DFT results

[DFT-r2SCAN] Co2CuSrF8 [Cmmm] (remark: doubtful): average electron effective mass = 4.24 m₀
[rVV10] Mo2WS6 [Cm], 2D slab, 4 layers: average electron effective mass = 0.43 m₀
[r2SCAN-L] Na2KCs3As2 [C2/m] (remark: doubtful: the gap is so narrow that the bands may be inverted): average electron effective mass = 0.14 m₀
[r2SCAN+D3(BJ)] YBr3 (yttrium tribromide) [R-3], 2D slab, 3 layers: average electron effective mass = 1.24 m₀
[DFT-r2SCAN] Cs2PbCl2At2 [I4/mmm]: average electron effective mass = 0.34 m₀
[DFT-r2SCAN] BSiGeP [P-4]: average electron effective mass = 0.31 m₀
[DFT-r2SCAN] Zn5MgSTe3Se2 [Pm]: average electron effective mass = 0.15 m₀
[DFT-PBEsol] Sr4Ti2MoRuO12 [I4/mmm]: average electron effective mass = 0.58 m₀
[DFT-HSE06] HgAg2SeI2 [Cmc2_1]: average electron effective mass = 0.26 m₀
[DFT-r2SCAN] Cs2GeF2BrCl3 [Fmm2]: average electron effective mass = 0.72 m₀
[HISS] ZrS2 (zirconium disulphide) [R-3m]: average electron effective mass = 0.51 m₀
[HISS] Al2MnV [F-43m]: average electron effective mass = 0.67 m₀
[DFT (LDA)] orthorhombic silicon diphosphide [Pnma], 2D slab, 3 layers: average electron effective mass = 0.24 m₀
[DFT-HSE06] HgCd2O3 [Imm2]: average electron effective mass = 0.06 m₀
[r2SCAN+D3(BJ)] ScSiSe3 [R-3], 2D slab, 4 layers: average electron effective mass = 0.61 m₀
[DFT-r2SCAN] Zr3Pd4SbPAs2 [Fmm2]: average electron effective mass = 0.35 m₀
[DFT-r2SCAN] Sr2SbAsO6 [C2/m]: average electron effective mass = 0.32 m₀
[DFT-r2SCAN] TlZnCl3 [C2/m]: average electron effective mass = 0.62 m₀
[DFT-PBEsol] In2CdZnAgNaS6 [Pm]: average electron effective mass = 0.14 m₀
[DFT-r2SCAN] YSr2SbO6 [R-3]: average electron effective mass = 0.43 m₀
[r2SCAN+rVV10] Zn2HfO4 [Pbam]: average electron effective mass = 0.33 m₀
[mBJ] Cd2SeS [Pmc21]: average electron effective mass = 0.21 m₀
[r2SCAN+D3(BJ)] Ga2In2Se3Te [Pm]: average electron effective mass = 0.12 m₀
[optB88-vdW] In2Al3Y3N8 [P2/m]: average electron effective mass = 0.69 m₀